{"compound": "wurtzite GaN", "space_group": "P63mc", "system": "Cd on Ga's site next to In on Ga's site, charge 0, spin 1/2, about Cs symmetry, nucleus: Ga with 4 N at 1.93 to 1.95 Å, 1.95 Å from the atom with the most spin, mean of 2 alike", "method": "HSE", "remark": "the isotropic part lacks core polarization", "⁶⁹Ga isotropic hyperfine coupling [MHz]": -83.3, "b(⁶⁹Ga) (axial hf term, A∥ = a + 2b) [MHz]": 1.26}